Calculated properties

crystal; symmetry; system; method; result
one Pd atom on unsupported monolayer h-BN with one missing B atom; -; where it lands, in a periodic sheet of 71 atoms; HSE06+rVV10 on r2SCAN+rVV10 geometries; "highest filled level relative to the vacuum (on the atom's side) -5.36 eV; lowest empty level relative to the vacuum (on the atom's side) -3.70 eV"
SrNi2P2; I4/mmm; r2SCAN structure; LAK; "product ρλ of resistivity and mean free path (constant mean free path, along a) 8.30 ×10⁻¹⁶ Ω m²; product ρλ of resistivity and mean free path (constant mean free path, along c) 26.9 ×10⁻¹⁶ Ω m²; product ρλ of resistivity and mean free path (constant mean free path, from the conductivity's mean over directions) 10.8 ×10⁻¹⁶ Ω m²"